Th2BeC2 in I4/mmm, No. 139 was studied in r²SCAN, where its R(450 nm) equals 33 %, its R(550 nm) equals 37 %, its R(633 nm) equals 45 % and its R(650 nm) equals 47 %.

Nd2AuP3 in Pnma, No. 62 was studied in r²SCAN, where its R(450 nm) equals 46 %, its R(550 nm) equals 45 %, its R(633 nm) equals 43 % and its R(650 nm) equals 44 %.

IrZn8 in I4/mmm, No. 139 was studied in r²SCAN, where its R(450 nm) equals 57 %, its R(550 nm) equals 65 %, its R(633 nm) equals 73 % and its R(650 nm) equals 73 %.

Within r²SCAN, LaPtAu4 in R3m, No. 160 is found to have a R(450 nm) of 53 %, a R(550 nm) of 50 %, a R(633 nm) of 56 % and a R(650 nm) of 57 %.

Within r²SCAN, NbRh in Pmma is found to have a R(450 nm) of 54 %, a R(550 nm) of 58 %, a R(633 nm) of 59 % and a R(650 nm) of 59 %.

Within r²SCAN, Ca3Mg2Pd4 in C2/m, No. 12 is found to have a R(450 nm) of 44 %, a R(550 nm) of 53 %, a R(633 nm) of 62 % and a R(650 nm) of 63 %.

W2Ru3Os3 in Pm was studied in r²SCAN, where its R(450 nm) equals 58 %, its R(550 nm) equals 57 %, its R(633 nm) equals 54 % and its R(650 nm) equals 54 %.

Within r²SCAN, Ba2Pt4AgSb3 in P-4m2, No. 115 is found to have a R(450 nm) of 42 %, a R(550 nm) of 51 %, a R(633 nm) of 50 % and a R(650 nm) of 49 %.

Sr2MgNi3Ge4 in P-4m2 was studied in r²SCAN, where its R(450 nm) equals 34 %, its R(550 nm) equals 48 %, its R(633 nm) equals 58 % and its R(650 nm) equals 58 %.

LaCu2Sb2O4Se2 in I4/mmm, No. 139 was studied in r2SCAN+rVV10, where its R(450 nm) equals 23 %, its R(550 nm) equals 25 %, its R(633 nm) equals 23 % and its R(650 nm) equals 24 %.

Within r²SCAN, WIr2Zn2 in Cmmm, No. 65 is found to have a R(450 nm) of 60 %, a R(550 nm) of 57 %, a R(633 nm) of 58 % and a R(650 nm) of 58 %.

CmAg5 in F-43m was studied in r²SCAN, where its R(450 nm) equals 54 %, its R(550 nm) equals 62 %, its R(633 nm) equals 66 % and its R(650 nm) equals 66 %.